Simulation summary

1. Li2HfZn3 in P4/mmm: PET-OMAD-S (machine-learned potential) C44 56.23 GPa, ν_VRH 0.271
2. V₃Ag₂ in I4/mmm: PET-OMat-S (machine-learned potential) C44 47.29 GPa, ν_VRH 0.369, polycrystalline longitudinal elastic wave velocity vl 4.582 km/s, isotropic aggregate VS 2.090 km/s, Debye temperature from elastic constants 282.6 K
3. Nb4AuZnC2 in P-6m2: PET-MAD-S 1.6 (machine-learned potential) C44 74.23 GPa, ν_VRH 0.325, polycrystalline longitudinal elastic wave velocity vl 5.235 km/s, isotropic aggregate VS 2.663 km/s, Debye temperature from elastic constants 363.4 K
4. Sr₃OS₂ in P-3m1: SevenNet-l3i5 (machine-learned potential) C44 39.74 GPa, ν_VRH 0.266, polycrystalline longitudinal elastic wave velocity vl 4.947 km/s, isotropic aggregate VS 2.792 km/s, Debye temperature from elastic constants 320.0 K
5. AlNi₂Cu₃ in P6/mmm: PET-OMat-S (machine-learned potential) C44 47.38 GPa, ν_VRH 0.324, polycrystalline longitudinal elastic wave velocity vl 5.532 km/s, isotropic aggregate VS 2.826 km/s, Debye temperature from elastic constants 402.3 K
6. Sc₄SnB₂Se in P-6m2: MACE-MPA-0 (machine-learned potential) C44 49.52 GPa, ν_VRH 0.283, polycrystalline longitudinal elastic wave velocity vl 5.264 km/s, isotropic aggregate VS 2.897 km/s, Debye temperature from elastic constants 360.0 K
7. NbZr₂CN₂ in I4mm: PET-OMAD-S (machine-learned potential) C44 117.0 GPa, ν_VRH 0.253, polycrystalline longitudinal elastic wave velocity vl 7.671 km/s, isotropic aggregate VS 4.411 km/s, Debye temperature from elastic constants 643.9 K
8. CsKS in P4/nmm: PET-OMAD-S+D3(BJ) (machine-learned potential) C44 7.83 GPa, ν_VRH 0.316, polycrystalline longitudinal elastic wave velocity vl 3.040 km/s, isotropic aggregate VS 1.577 km/s, Debye temperature from elastic constants 165.1 K
9. CuCd₂AlSe₄ in I-42m: PET-OMat-S (machine-learned potential) C44 27.37 GPa, ν_VRH 0.329, polycrystalline longitudinal elastic wave velocity vl 3.935 km/s, isotropic aggregate VS 1.987 km/s, Debye temperature from elastic constants 224.5 K
10. Mg₂Zn₅Se₇ in R3m: PET-OMat-S (machine-learned potential) C44 18.86 GPa, ν_VRH 0.308, polycrystalline longitudinal elastic wave velocity vl 4.289 km/s, isotropic aggregate VS 2.259 km/s, Debye temperature from elastic constants 258.7 K
11. LiZrRuP in F-43m: DFT-PBEsol C44 82.00 GPa, ν_VRH 0.330, polycrystalline longitudinal elastic wave velocity vl 6.037 km/s, isotropic aggregate VS 3.038 km/s, Debye temperature from elastic constants 422.7 K
12. Mn₆N in P-31m: SevenNet-l3i5 (machine-learned potential) C44 63.03 GPa, ν_VRH 0.238, polycrystalline longitudinal elastic wave velocity vl 5.162 km/s, isotropic aggregate VS 3.027 km/s, Debye temperature from elastic constants 456.4 K
13. HgPbO₃ in R3c: DFT-PBEsol C44 42.58 GPa, highest zone-center phonon frequency of the computed cell 546.1 cm-1, ν_VRH 0.340, polycrystalline longitudinal elastic wave velocity vl 4.125 km/s, isotropic aggregate VS 2.031 km/s, Debye temperature from elastic constants 281.2 K
14. Pt₆InGe in P4/mmm: SevenNet-0 (machine-learned potential) C44 44.97 GPa, ν_VRH 0.427, polycrystalline longitudinal elastic wave velocity vl 3.886 km/s, isotropic aggregate VS 1.388 km/s, Debye temperature from elastic constants 186.2 K
15. SrTe₂O₆ in R3: MACE-MPA-0+D3(BJ) (machine-learned potential) C44 28.19 GPa, highest zone-center phonon frequency of the computed cell 674.5 cm-1, ν_VRH 0.379
16. TaGeAs in I4mm: PET-OMat-S (machine-learned potential) C44 103.4 GPa, ν_VRH 0.208, polycrystalline longitudinal elastic wave velocity vl 4.982 km/s, isotropic aggregate VS 3.025 km/s, Debye temperature from elastic constants 389.5 K
17. Hf₄AuC₂S in P-6m2: MACE-MPA-0 (machine-learned potential) C44 76.66 GPa, ν_VRH 0.285, polycrystalline longitudinal elastic wave velocity vl 4.643 km/s, isotropic aggregate VS 2.545 km/s, Debye temperature from elastic constants 336.4 K
18. NaGeSb in R3m: vdW-DF C44 10.05 GPa, ν_VRH 0.263, polycrystalline longitudinal elastic wave velocity vl 3.315 km/s, isotropic aggregate VS 1.879 km/s, Debye temperature from elastic constants 199.4 K
19. CdRhPdZn in F-43m: DFT (LDA) C44 83.62 GPa, ν_VRH 0.353, polycrystalline longitudinal elastic wave velocity vl 4.860 km/s, isotropic aggregate VS 2.316 km/s, Debye temperature from elastic constants 318.9 K
20. NbCuAl in P6₃/mmc: MACE-MPA-0 (machine-learned potential) C44 72.53 GPa, ν_VRH 0.318, polycrystalline longitudinal elastic wave velocity vl 5.861 km/s, isotropic aggregate VS 3.026 km/s, Debye temperature from elastic constants 409.5 K
21. CdHg₃Zn₄Te₈ in P3m1: PET-OMat-S+D3(BJ) (machine-learned potential) C44 13.98 GPa, ν_VRH 0.339, polycrystalline longitudinal elastic wave velocity vl 3.123 km/s, isotropic aggregate VS 1.541 km/s, Debye temperature from elastic constants 163.1 K
22. Ta₃Pd₂ in I4/mmm: SevenNet-0 (machine-learned potential) C44 41.78 GPa, ν_VRH 0.446
23. AlRh₂Si in P4/mmm: MACE-MPA-0 (machine-learned potential) C44 80.30 GPa, ν_VRH 0.361, polycrystalline longitudinal elastic wave velocity vl 6.044 km/s, isotropic aggregate VS 2.821 km/s, Debye temperature from elastic constants 399.8 K
24. KAuTe in P6₃/mmc: DFT-PBEsol C44 10.63 GPa, ν_VRH 0.276, polycrystalline longitudinal elastic wave velocity vl 2.888 km/s, isotropic aggregate VS 1.607 km/s, Debye temperature from elastic constants 170.1 K